crystal & system & functional & remark & result \\
\hline
acac_ad + H2O_ad → Hacac_ad + OH_ad on the (10-15) surface of Ru & Hacac: acetylacetone (enol), acac: acetylacetonate & harmonic transition-state theory on optB88-vdW//rev-vdW-DF2 & the same calculation in rev-vdW-DF2 missed its lab check on barriers & log10 of the forward rate constant in s⁻¹ (200 °C, per site at unit coverages) 7.4; log10 of the forward rate constant in s⁻¹ (300 °C, per site at unit coverages) 8.1; log10 of the forward rate constant in s⁻¹ (400 °C, per site at unit coverages) 8.5; log10 of the backward rate constant in s⁻¹ (300 °C, per site at unit coverages) 7.5 \\
dissociation of adsorbed HCOOH into adsorbed COOH and H on O-precovered Mo(110) (6.2 O atoms per nm²) & cell cross-section 1.12 nm^2 & harmonic transition-state theory on optB88-vdW//rev-vdW-DF2 & the same calculation in rev-vdW-DF2 missed its lab check on clean surfaces' barriers; the layer rearranges into a higher form than its reference, and a lower one may exist; the barrier may be too high, as the path starts above the reactants' lowest state & log10 of the forward rate constant in s⁻¹ (200 °C) 9.9; log10 of the forward rate constant in s⁻¹ (300 °C) 10.5; log10 of the forward rate constant in s⁻¹ (400 °C) 11.0 \\
BN(a) → B(a) + N(a) dissociation step on the Rh(111) facet & - & harmonic transition-state theory on RPBE//rev-vdW-DF2 & - & log10 of the forward rate constant in s⁻¹ (200 °C) 0.7; log10 of the forward rate constant in s⁻¹ (300 °C) 2.8; log10 of the forward rate constant in s⁻¹ (400 °C) 4.3; log10 of the backward rate constant in s⁻¹ (300 °C, per site at unit coverages) 1.5 \\
reaction acac* → CH3C(CH)O* + CH3CO* on Ir(211) & acac: acetylacetonate & harmonic transition-state theory on r²SCAN+rVV10//rev-vdW-DF2 & the same calculation in rev-vdW-DF2 missed its lab check on barriers & log10 of the forward rate constant in s⁻¹ (200 °C) 6.2; log10 of the forward rate constant in s⁻¹ (300 °C) 7.4; log10 of the forward rate constant in s⁻¹ (400 °C) 8.3; log10 of the backward rate constant in s⁻¹ (300 °C, per site at unit coverages) 0.7 \\